Simulation summary

DFT (LDA) gives the point defect V_{W}^0 in WMoS2Se2 (space group P3m1) (cell size N_atoms = 24) a computed energy separation between the highest filled and lowest empty states of 0.000 eV. WC gives ordered GaSb0.25As0.75 (space group P-43m) a computed energy separation between the highest filled and lowest empty states of 0.000 eV. PBE+D3(BJ) gives Ti substituting for Al (site 3 of 3) in Tl3Al3Se5Te (space group Cm) (1 in 9) a computed energy separation between the highest filled and lowest empty states of 0.000 eV. PBE+D3 gives the point defect Pb_{In} (site 2 of 6) in In6Te3Se2S (space group P3m1) (substitution level 1/24) (remark: doubtful: the moment doesn't fit the electron count, so bands are partly filled on this k-mesh) a computed energy separation between the highest filled and lowest empty states of 0.000 eV. PBE+D3(BJ) gives ordered InAs0.6Sb0.4 (space group R3m) a computed energy separation between the highest filled and lowest empty states of 0.000 eV. DFT-HSE06 predicts that the point defect V_{Ga}^0 in In2GaN3 (space group C2/m) (+2.25% biaxial strain in the (10-10) plane (cubic {211}), 24-atom supercell) has a computed energy separation between the highest filled and lowest empty states of 0.000 eV, a net magnetic moment of the simulation cell (spin only) of 2.999 Bohr magnetons and a highest spin moment of any atom of 0.387 Bohr magnetons. LAK predicts that the point defect V_{O}^0 (next to 1 Ge, 1 Si and 1 Sn) in Sn2SiGeO8 (space group Immm) (cell size N_atoms = 24) has a computed energy separation between the highest filled and lowest empty states of 2.176 eV. DFT-PBEsol gives the point defect Se_{Te}^0 in MgHgSeTe (space group P3m1) (cell size N_atoms = 36) a computed energy separation between the highest filled and lowest empty states of 0.000 eV.